{"compound": "N-doped 180° (010) domain wall (N on the O site) in the polar orthorhombic Pca2_1 phase of ZrO₂", "system": "wall without tetragonal-mode reversal or polar-layer shift, one q = -1 defect per 54 Å² of wall, located at (0.25, 0.25, 0.25) in the non-polar parent cell, 4-fold O site", "method": "r2SCAN+rVV10", "shortest bond length of N at its most favorable position at the domain wall [angstrom]": 2.10, "Bader charge of N at its most stable site at the domain wall [e]": -1.68, "distance from N to its nearest bonded neighbour in the preferred domain [angstrom]": 2.10, "N Bader charge in the more stable domain [e]": -1.68}